LiMgPtSb (lithium magnesium platinum antimonide) in No. 216; PBE; ΔE_f: -0.45 eV atom⁻¹
MnTi2Cl6 in P-3m1; r2SCAN+U+rVV10; largest local moment: 4.50 Bohr magnetons; saturation magnetization: 0.00 T
LiVO2F2 in No. 4; r2SCAN+U; theoretical density: 3.40 g cm⁻³; energy above the convex hull of competing phases: 27 meV atom⁻¹
LaCd2O2(AsO4) in No. 36; r2SCAN; average volume per atom: 14.3 Å³/atom
Sr2MnReO6 (strontium manganese rhenium oxide) in No. 139; r2SCAN; energy above the convex hull of competing phases: 10 meV atom⁻¹; N(E_F): 0.34 per eV per atom
intermetallic Ni2TiSn in No. 225; PBEsol; magnetic moment: 0.00 μ_B/atom
aluminum tantalate (AlTaO4) in No. 12; PBE; magnetic moment: 0.00 μ_B/atom
intermetallic Cs2HgSn in No. 63; PBE; average volume per atom: 48.5 Å³/atom
Pb3(PF6)F5 in No. 1; r2SCAN+rVV10; energy above the convex hull of competing phases: 0 meV atom⁻¹
Cs2Mn2CrSe4 in Ibam; r2SCAN; magnetic moment: 0.00 μ_B/atom
antimony(III) oxyfluoride (SbOF) in No. 62; PBE; theoretical density: 4.60 g cm⁻³; energy above the convex hull of competing phases: 15 meV atom⁻¹; atomisation energy per atom: 4.09 eV atom⁻¹
BaTiF6 in R-3m; r2SCAN+rVV10; bulk modulus K: 64 GPa
ThC7 (thorium carbide) in No. 12; r2SCAN; theoretical density: 6.02 g cm⁻³; energy above the convex hull of competing phases: 73 meV atom⁻¹; atomisation energy per atom: 7.48 eV atom⁻¹; N(E_F): 0.29 per eV per atom
Mn2Fe2O5F3 in No. 38; r2SCAN+U; average volume per atom: 10.6 Å³/atom
intermetallic MgCu in No. 221; r2SCAN; average volume per atom: 15.2 Å³/atom
Gd8C8Br3 in No. 25; r2SCAN; average volume per atom: 20.2 Å³/atom
intermetallic RhSn4 in No. 166; PBE; theoretical density: 7.62 g cm⁻³; energy above the convex hull of competing phases: 79 meV atom⁻¹; atomisation energy per atom: 3.86 eV atom⁻¹; N(E_F): 0.61 per eV per atom
MgP2 (magnesium phosphide) in No. 14; r2SCAN; theoretical density: 2.11 g cm⁻³; energy above the convex hull of competing phases: 95 meV atom⁻¹; atomisation energy per atom: 3.27 eV atom⁻¹
CsCO2F in Cm; PBE0; calculated VBM–CBM gap: 7.47 eV
CaBe2AsP in No. 156; r2SCAN; ΔE_f: -0.80 eV atom⁻¹
Mn2O4H in No. 10; r2SCAN+U; calculated minimum vertical gap between the valence and conduction bands: 1.58 eV
intermetallic Li5Cu2Al in No. 99; PBE; theoretical density: 2.47 g cm⁻³; energy above the convex hull of competing phases: 16 meV atom⁻¹; atomisation energy per atom: 2.41 eV atom⁻¹; N(E_F): 0.38 per eV per atom
intermetallic MnNi9Ga2 in No. 123; r2SCAN; largest local moment: 3.52 Bohr magnetons; saturation magnetization: 0.64 T; absolute spin polarisation at the Fermi level: 29 %; FM stabilisation energy against the most favourable competing order: 11 meV per magnetic atom
PtTe in R-3m; r2SCAN+rVV10; ΔE_f: -0.21 eV atom⁻¹
chalcopyrite copper gallium telluride in No. 122; HSEsol; calculated minimum vertical gap between the valence and conduction bands: 1.40 eV; theoretical density: 6.05 g cm⁻³; energy above the convex hull of competing phases: -73 meV atom⁻¹ [experimental value: band gap = 1.24 eV (300 K, p-type), density = 5.99 g/cm³ (chalcopyrite)]
NiPt(CN)4 in No. 65; r2SCAN; magnetic moment: 0.00 μ_B/atom
LiAg2VO4 in I-4; r2SCAN+rVV10; magnetic moment: 0.00 μ_B/atom
Cs2Os2O9 in R-3m; r2SCAN; theoretical density: 4.87 g cm⁻³; energy above the convex hull of competing phases: 51 meV atom⁻¹; atomisation energy per atom: 4.59 eV atom⁻¹
LiZr2Tc in Fm-3m; r2SCAN; ΔE_f: -0.17 eV atom⁻¹
Co3FeO4 (cobalt iron oxide) in No. 23, element: Fe; r2SCAN, calibrated; Mössbauer isomer shift (IS) of iron-57: 0.79 mm/s
KLi4Br5 in Cc; r2SCAN; average volume per atom: 28.4 Å³/atom
ScMgCuP2 in P3m1; r2SCAN; theoretical density: 3.68 g cm⁻³; atomisation energy per atom: 4.24 eV atom⁻¹; N(E_F): 0.04 per eV per atom